crystal & space group & system & theory & remark & result & experiment \\
\hline
Ni$_2$Cu$_5$ & #12 & (100) face, d$_{slab}$ = 12.4 Å & r²SCAN & - & E$_{surf}$ 1.95 J/m² & - \\
RuPt$_4$ & #139 & (110) face, d$_{slab}$ = 3.9 Å & PBE & - & E$_{surf}$ 2.04 J/m² & - \\
CdSb & #61 & (010) face, d$_{slab}$ = 8.3 Å & HSE06 & - & IP 4.85 eV & - \\
BaSrRhO4 & I4mm & - & PBEsol & - & magnetic moment 0.06 μ_B/atom & - \\
AgSe & - & (110) surface slab, thickness t ≈ 10 Å & r2SCAN+SOC & - & density of states within about 0.2 eV of the Fermi energy 0.907 states/eV per atom & - \\
beta-ZrSi & - & (001) face, d$_{slab}$ = 9.4 Å & LDA & - & calculated energy band gap 0.00 eV & bulk ZrSi (B27, Pnma): band gap = 0 eV (metallic, no gap) \\
HfMoCN & #156 & - & PBE & doubtful: it includes the strain energy of another functional's geometry & ΔE$_f$ -0.62 eV per atom & - \\
Ni6GaSi & P4/mmm & - & revTPSS & doubtful & density of states within about 0.4 eV of the Fermi energy 0.725 states/eV per atom & - \\
ZnSnPAs & #25 & Si on the As site, doped with 25% silicon & r²SCAN & doubtful & total magnetization of the cell 0.176 μB; maximum site-projected spin moment 0.030 μB & - \\
Al$_3$As$_2$Bi & #119 & (100) face, d$_{slab}$ = 6.2 Å & RPBE & doubtful: it includes the strain energy of another functional's geometry & E$_{surf}$ 0.48 J/m² & - \\
L10 NiZn & #123 & (110) face, d$_{slab}$ = 9.6 Å & WC & - & density of states within about 0.2 eV of the Fermi energy 0.409 states/eV per atom & - \\
Na$_3$AsSe$_3$ & #198 & I on the Se site, 1 of 12 replaced & LDA & doubtful: it includes the strain energy of another functional's geometry & ΔE$_{sub}$ -0.24 eV & - \\
Ti2N2FBr & - & neutral Ti vacancy (4-fold site) in a sheet, 24-atom cell & PBEsol & doubtful & E$_{vac}$ − E$_{CBM}$ 7.26 eV & - \\
MgAgN & Pnma & - & PET-OMAD-S (machine-learned potential) & without LO-TO splitting & ω$_{max}$(Γ) 459 cm⁻¹ & - \\
CoCu$_2$ & #12 & - & MACE-MPA-0 (machine-learned potential) & - & ΔE$_f$ 0.11 eV per atom & - \\
Cd$_6$Mg$_5$HgS$_6$Te$_6$ & #157 & - & PET-OMat-S+D3(BJ) (machine-learned potential) & - & transverse elastic wave velocity in the polycrystal 1.630 km s⁻¹; Debye temperature (elastic) 178.4 K & - \\